| formula | symmetry | case | functional | remark | dissociative adsorption barrier of gas-phase CO$_2$ (r2SCAN) [eV] |
|---|---|---|---|---|---|
| CuAu-ordered InGaSb2 | P-4m2 | (100) surface | DFT-r2SCAN | on the InSb side of (100), C next to In, O to In and Sb | 1.808 |
| CuGe$_2$Hf | #129 | (112) facet | DFT-r2SCAN | on (112), with the saddle 0.27 eV below the gas | 0.00 |